Simulation summary

compound, space group, system, method, remark, result
rutile-type zinc fluoride(1 1 0) surface, -, 6.8 Å thick film, DFT (PBEsol), doubtful: it includes the strain energy of another functional's geometry, specific surface energy 0.41 J/m^2
zinc tantalate(0 0 1) surface, C2, 17.5 Å thick film, HSE06@PBE, -, conduction band minimum below the vacuum level 1.72 eV
niobium arsenide(1 1 0) surface, I41md, 4.9 Å thick film, optB88-vdW, doubtful: it includes the strain energy of another functional's geometry, specific surface energy 1.56 J/m^2
Ge3Si, P3m1, "In_Ge defect (site 2 of 6), 1 of 24 replaced", PET-OMat-S (machine-learned potential), -, substitution energy 0.94 eV
molybdenum mononitride, P63/mmc, "Sn_Mo defect (site 1 of 2), 1 of 16 replaced", DFT (PBEsol), -, density of states N(E) averaged over approximately EF ± 0.4 eV 0.401 states/eV per atom
WVS2Se2, -, isolated sheet, DFT (PBEsol), doubtful, density of states N(E) averaged over approximately EF ± 0.4 eV 0.511 states/eV per atom
FeCo(11-20) surface, P-6m2, 7.5 Å thick film, PET-OMat-S (machine-learned potential), not the ground state, specific surface energy 2.23 J/m^2
MgZn2SeTe2, Imm2, "(010) surface, 4.3 Å film", HSE06@PBE, -, conduction band minimum below the vacuum level 3.28 eV
Ge9Si, I-4m2, "Al_Si defect, 1 of 5 replaced", GFN1-xTB (tight binding), -, calculated energy gap between occupied and unoccupied states 0.000 eV
Ga2GeSiO7, Cm, "(010) surface, 8.2 Å film", DFT (PBEsol), -, conduction band minimum below the vacuum level 4.90 eV
NbPS(0 0 1) surface, Immm, 18.0 Å thick film, DFT-LDA, -, density of states N(E) averaged over approximately EF ± 0.2 eV 0.434 states/eV per atom
zirconium nitride iodide, R-3m, "V_Zr^{0} defect, 24-atom host supercell, chemical potentials taken from the elemental phases", PET-OMat-S+D3(BJ) (machine-learned potential), -, formation energy E_f 9.81 eV